Calculated properties

Ag₃Sb in P6̄m2, +1% biaxial strain in the (0001) plane / LAK / theoretical VBM–CBM gap 0.0 eV; vs experiment: unstrained Ag3Sb (phase not stated): band gap 0 eV (metallic, no gap)